- RbLu2F7 (#163): DFT (r2SCAN) magnetic moment 0.00 μB/atom